According to RPBE//r2SCAN+rVV10, the etch step (*NH)SiF(CH3)2 + HCl(g) → *NH2 + SiClF(CH3)2(g) (HCl breaking the last Si-N back bond) on SiO2(101) surface in the α-cristobalite phase with a silanol number of 4.9 OH/nm² (single silanols) (in-plane cell area of 1.63 nm²) (remark: r2SCAN+rVV10 missed its lab check on barriers; a higher saddle may lie on the way; the saddle covers only a later part of the step) has an intrinsic activation barrier (referenced to the adsorbed reactants) of 0.76 eV and an ETS (relative to separated reactants) of 0.52 eV.